Simulation summary

PaTl₂Li₂Se₄ (C2/m) by r2SCAN+rVV10 → absolute value of the spin moment μ_S at the Pa site (SOC included) 0.87 μ_B
Ca₈As₅Br (I4̄) by r2SCAN+rVV10 → basal-plane hole effective mass 0.59 mₑ, hole effective mass along c 0.89 mₑ